Calculations on the band of the O-H stretch of weakly hydrogen-bonded OH bonded to Si (3 modes per cell) at the reacting site after the step O-SiMe3* + SiCl4 → O-SiCl3* + SiMe3Cl (earlier: SiMe3(NMe2) binds at O-H and loses NMe2 as HNMe2) on α-cristobalite SiO<sub>2</sub>(101) surface with 4.9 single silanol groups per nm² (1.6 nm² per periodic cell) with PBEsol (remark: such values missed their lab check in r2SCAN+rVV10; the product may have lower forms) yield an ω<sub>harm</sub> (intensity-weighted mean) of 3570 cm⁻¹. With rev-vdW-DF2, we obtain for the band of the symmetric Ru-Mo stretch of Mo bonded to two Cl and four Ru (mixed with the symmetric Mo-Cl stretch of Cl bonded to Mo and Ru; one mode per cell) at the reacting site after the step MoCl3* → MoCl2* + Cl* (earlier: MoCl5 dissociates at its bond to Cl, then the fragment gives Cl to the face) on bare (0001)-oriented Ru (1.0 nm² per periodic cell) (remark: such values missed their lab check in r2SCAN+rVV10; other bonds also changed, which the equation doesn't show; the product may have lower forms) a wave number (harmonic) of 309 cm⁻¹. With PBEsol, we obtain for the band of the bend of NH bonded to two Si (the higher in wavenumber of 2 such; one mode per cell) at the reacting site after the step Ru(dmbd)(CO)3 → Ru(dmbd)(CO)2* + CO (dmbd = 2,3-dimethylbutadiene) on β-Si<sub>3</sub>N<sub>4</sub>(0001) with 6.0 NH<sub>2</sub>/nm² and 6.0 NH/nm² (1.5 nm² per periodic cell) (remark: such values missed their lab check in r2SCAN+rVV10; the product may have lower forms) a wave number (harmonic) of 1152 cm⁻¹. Calculations on the band of the bend of OH bonded to Ga and In (the higher in wavenumber of 2 such; one mode per cell) at the reacting site before the step O-GaMe2* + H2O → O-GaMe(OH)* + CH4 (earlier: GaMe3 binds at O-H and loses Me as CH4) on a-InGaZnO<sub>4</sub> (6.9 OH/nm²) (1.2 nm² per periodic cell) with r2SCAN+rVV10 (remark: such values missed their lab check in r2SCAN+rVV10; one small patch, and a learned potential made the glass) yield a wave number (harmonic) of 1031 cm⁻¹ and a harmonic wavenumber after deuteration (H → D) of 761 cm⁻¹. Calculations on the band of the symmetric Mo-F stretch of F bonded to three Mo (one mode per cell) at the reacting site before the step F* + BF2* → BF3 (earlier: BF3 dissociates at its bond to F) on bare (110)-oriented Mo (1.1 nm² per periodic cell) with PBEsol (remark: such values missed their lab check in r2SCAN+rVV10) yield a wave number (harmonic) of 406 cm⁻¹.